Simulation summary

When neutral interstitial B (B(i)) in Ru2EuP2 (space group I4/mmm, no. 139) (25-atom cell, chemical potentials of the pure elements) is calculated with PBEsol, the defect formation enthalpy ΔHf is 2.43 eV.
When MoW2ZrS8 (space group Pmm2, no. 25) is calculated with GAM, the optical reflectance for 589 nm light is 34.18 %, the n(589 nm) is 3.685, the optical constant k at λ = 589 nm is 0.669, the n(193 nm) is 1.992 and the optical constant k at λ = 193 nm is 2.225.
When a (010)-oriented surface of Hg2MgSSe2 (space group Cmc21, no. 36) (10.9 Å thick) is calculated with optB86b-vdW, the electron affinity (EA) is 4.78 eV.
We ran r2SCAN on Cd replacing Au (Cd(Au)) in Au4Yb (space group C2/m, no. 12) (sublattice concentration 1/24) (remark: doubtful: two programs disagree under PBEsol) and found that its density of states within about 0.4 eV of the Fermi energy is 3.027 states/eV per atom.